Calculations on a 2D form of ordered Hf$_{0.5}$Zr$_{0.5}$S$_2$ (both in-plane lattice constants changed by +2%) with PBEsol (remark: doubtful) yield a conduction-band effective mass of 0.52 mₑ.
With PBEsol, we obtain for Zr$_2$HfTiO$_8$ (Immm, #71) (under biaxial strain of -1.6% in the (001) plane) a conduction-band effective mass of 1.08 mₑ.
Calculations on α-Si$_3$N$_4$ (P31c, #159) (under biaxial strain of +3% in the (11$\bar{2}$0) plane) with PBE yield a conduction-band effective mass of 0.43 mₑ. As measured, Si3N4 (amorphous) has an electron mass of 0.5 m_e (film, approximate value).
Calculations on cubic ZrO2 (Fm-3m) (at 10 GPa) with PBEsol yield a conduction-band effective mass of 0.72 mₑ.
Calculations on SrSc2TiO6 (R32) (on the lattice of BaSc2TiO6) with r²SCAN yield a conduction-band effective mass of 1.20 mₑ.
Calculations on Pb$_2$Zr$_7$O$_{16}$ (R$\bar{3}$, #148) with PBE (remark: doubtful) yield a conduction-band effective mass of 0.83 mₑ.
Calculations on a 2D form of Sb$_2$S$_3$ (uniaxial ΔL/L$_0$ = -2% along the in-plane direction orthogonal to a shortest lattice vector) with PBEsol yield a conduction-band effective mass of 0.19 mₑ.
Calculations on Rb$_2$SBr$_3$I$_3$ (R3m, #160) with GLLB-SC (remark: doubtful) yield a conduction-band effective mass of 0.29 mₑ.